- amorphous Si28B6P4O75 (BPSG, 3 B : 2 P : 14 Si), reaction P-O + HF → P-F + H-O of one molecule with one P-O bond, at one 1.56 Å bond picked for a low transition state, with the attacked P bonded to 4 O, and the leaving O to 1 P and 1 Si at an angle of 147° to the bond, with the molecule beside it, before it reacts: r2SCAN+rVV10 (remark: the glass is a bond-switching model) partial charge of the attacked phosphorus from Bader analysis 3.79 e, AIM charge on the departing oxygen atom -1.60 e, partial charge (Bader) on the molecule's F -0.81 e, Bader charge on the transferred H atom 0.74 e
- phosphorus-doped oxide (PSG) with 1 P per 8 Si (Si32P4O74 cell), reaction P=O + HF → P(F)-OH of one molecule with one P=O bond, at one 1.45 Å bond picked for a low product, with the attacked P bonded to 4 O, and the double bond's O to 1 P, with the molecule beside it, before it reacts: r2SCAN+rVV10 (remark: the glass is a bond-switching model) partial charge of the attacked phosphorus from Bader analysis 3.79 e, double-bond O Bader charge -1.47 e, partial charge (Bader) on the molecule's F -0.80 e, Bader charge on the transferred H atom 0.74 e